formula & space group & theory & formation energy per atom [eV/atom] \\
\hline
hexagonal C2ScV & P-6m2 & r²SCAN & -0.63 \\